According to r2SCAN, Rb2LiCuH4 in Fddd has a distance to the next valence band of 0.00 eV.